DFT results

TaRuB (Pmma), neutral Ta vacancy (11-fold site), 36-atom cell; PBEsol+DMFT; long-time d-shell moment in the paramagnet (maximum over sites) 0.102 Bohr magnetons; largest instantaneous d-shell moment m_inst 1.514 Bohr magnetons